{"compound": "Ga2SeS", "space_group": "#160", "system": "free-standing 2D crystal, layer count 1", "method": "r2SCAN+D3(BJ)", "orientationally averaged effective hole mass (harmonic average) [mₑ]": 3.127}
{"compound": "Li4YLu3Pt4Ge4", "space_group": "#215", "method": "PBEsol", "orientationally averaged effective hole mass (harmonic average) [mₑ]": 0.229, "mixing energy relative to LiLuPtGe and LiYPtGe in the F-43m structure [meV/atom]": 0.174}
{"compound": "AgHS", "space_group": "#39", "system": "free-standing 2D crystal, 4-layer stack", "method": "r2SCAN+D3(BJ)", "orientationally averaged effective hole mass (harmonic average) [mₑ]": 0.414}
{"compound": "LaLuTa2N4O2", "space_group": "#42", "method": "HSE06", "orientationally averaged effective hole mass (harmonic average) [mₑ]": 0.512, "median energy of optical transitions [eV]": 6.497}
{"compound": "Ga4NAsPSb", "space_group": "#5", "method": "PBEsol", "remark": "doubtful", "orientationally averaged effective hole mass (harmonic average) [mₑ]": 0.175}
{"compound": "Sc2S3", "space_group": "P-3m1", "method": "rev-vdW-DF2", "orientationally averaged effective hole mass (harmonic average) [mₑ]": 0.838}
{"compound": "Sr4Zn3HgO8 (strontium zinc mercury oxide)", "space_group": "#166", "method": "PBEsol", "orientationally averaged effective hole mass (harmonic average) [mₑ]": 1.286, "mixing energy relative to SrZnO2 and SrHgO2 in the R-3m structure [meV/atom]": 6.850}
{"compound": "BaBiS2F", "space_group": "#129", "method": "LDA", "orientationally averaged effective hole mass (harmonic average) [mₑ]": 0.291}